First-principles data

## Heusler MnCo$_{2}$Si, under biaxial strain of +2% in the (111) plane, other dimensions fixed
DFT-HSE06 results
computed band gap E$_{g}$: 0.00 eV
expt.: unstrained MnCo2Si (full-Heusler, Fm-3m): band gap = 0 eV (metallic, no gap)

## MgTi$_{2}$O$_{4}$ in Fd$\bar{3}$m, under biaxial strain of -3.6% in the (111) plane, other dimensions fixed
SOGGA results
computed band gap E$_{g}$: 0.00 eV

## CaBi2TiO6 in R3
TPSSh results
computed band gap E$_{g}$: 3.89 eV

## Zr$_{4}$S$_{5}$Se$_{2}$Te in P3m1
HSE06+D3(BJ) results
computed band gap E$_{g}$: 0.00 eV

## MoPt$_{2}$Se$_{5}$Te in Cm, under uniaxial strain of -0.75% in the [010] direction
PBE0 results
remark: doubtful
computed band gap E$_{g}$: 1.02 eV

## Mo$_{3}$Cr$_{5}$ in P4/mmm
DFT-HSE06 results
computed band gap E$_{g}$: 0.00 eV

## YGaN$_{2}$ in P3m1, with the lattice vectors of InGaN$_{2}$
GW (G₀W₀@PBE) results
computed band gap E$_{g}$: 2.44 eV

## AgSc2AsSe2 in I-4m2, on the lattice of AgIn2AsSe2
DFT-HSE06 results
computed band gap E$_{g}$: 1.90 eV

## Sr$_{2}$Cu$_{2}$Al in R$\bar{3}$m, (0001) biaxial strain, ε = +2.4%
HSEsol results
computed band gap E$_{g}$: 0.00 eV

## AuCl$_{3}$ in P2$_{1}$/c, pressurized to 8 GPa
DFT (LDA) results
computed band gap E$_{g}$: 0.80 eV

## SnTaO$_{3}$ in C2, under biaxial strain of +1.6% in the (100) plane, other dimensions fixed
DFT-PBEsol results
computed band gap E$_{g}$: 0.00 eV

## Ru$_{4}$IrPdGe$_{2}$ in P$\bar{4}$m2
HSE03 results
computed band gap E$_{g}$: 0.00 eV

## Al2SeSCl2 in Pm, -1.2% uniaxial strain along [010]
GW (G₀W₀@HSE06) results
computed band gap E$_{g}$: 5.98 eV

## 3R-WS$_{2}$
M06-2X results
computed band gap E$_{g}$: 3.70 eV
expt.: optical gap = 2.07 eV (3R)

## Mg$_{2}$Cd$_{3}$ZnS$_{6}$ in P2/m, -3% uniaxial deformation along [001], cell otherwise fixed
HSE06@PBE results
remark: doubtful: the cell's symmetry or starting geometry may have kept it from a lower structure
computed band gap E$_{g}$: 1.08 eV

## CaPtAl$_{2}$ in Cmcm
DFT-PBEsol results
computed band gap E$_{g}$: 0.00 eV